Simulation summary

O vacancy with 2 N replacing 2 neighboring O near the a-SiO2/a-InGaZnO4 interface (model 2), in the amorphous InGaZnO4, 6.6 Å away from interface 1 by HISS (remark: one site in one model; the defect moves or rebonds away from this site; includes a wider rearrangement of the stack; an unsure charge correction; the same calculation in HSE06 missed its lab check) => ε(+4/+3) − E_VBM, a-InGaZnO4 2.45 eV